- ordered Ta0.5Nb1.5Au3 (Amm2): DFT (r2SCAN) mean atomic volume 17.4 Å³/atom